DFT results

Cu3Mg2Zn (space group R-3m, No. 166) / r²SCAN / width of the hyperbolic region 0.00 eV / interband ε2 averaged over 800–2500 nm 29
Mg4Pd2PtAg (space group R-3m) / r²SCAN / shear modulus G 30.5 GPa / Young's modulus 83.0 GPa / Poisson ratio (ν) 0.36 / mass density 7.86 g cm⁻³ / bulk modulus 99.9 GPa / universal anisotropy index A^U 5.3
AgBi2CuO2Se2 (space group P-4m2, No. 115) / r2SCAN shifted to the HSE06 gap with spin–orbit coupling / n∞ 3.47 / high-frequency relative permittivity 12.1 / optical constant n at 589 nm 4.00 / Δn (long-wavelength limit) 0.166 / Δn(589 nm) 0.328 / direct absorption onset at α = 1 μm⁻¹ 1.11 eV
CoLa2MgTe (space group P4/mmm, No. 123) / r2SCAN+rVV10 / interband imaginary permittivity ε″ at 0.5 eV 27 / interband imaginary permittivity ε″ at 0.75 eV 20 / interband imaginary permittivity ε″ at 1 eV 26 / interband imaginary permittivity ε″ at 1.25 eV 22 / interband imaginary permittivity ε″ at 1.5 eV 15 / interband imaginary permittivity ε″ at 2 eV 9.2
Sr2FeCrO6 (space group P1) / r2SCAN+U / electron density-of-states effective mass 6.1 m_e / effective density of states at the conduction band edge at 300 K 3.8e+20 per cm³ / energy offset of the next same-spin conduction band 0.06 eV / hole mass 5.4 m_e / effective hole mass for density of states calculations 5.6 m_e / VB effective density of states at 300 K 3.3e+20 per cm³
Cs3KAu2O (space group Immm) / r²SCAN / hole effective mass along the b axis 0.38 m_e / hole effective mass along the a axis 21 m_e
Hf4AuAl3 (space group Pmm2) / r²SCAN (remark: metallic, and in good metals electrons carry most of the heat) / ratio of bulk modulus to shear modulus 1.83 / longitudinal speed of sound 4.57 km/s / S-wave velocity VS 2.57 km/s / average sound speed v_avg 2.86 km/s / θD 319 K / glass limit of κ_lat 0.76 W m-1 K-1
H2Pb2Se4 (space group P1, No. 1) / r2SCAN shifted to the HSE06 gap with spin–orbit coupling / 589 nm refractive index for polarization 34° off the c-axis 3.54 / RI at 589 nm (vibration direction 46° from b) 3.71 / RI at 589 nm (vibration direction 45° from b) 4.72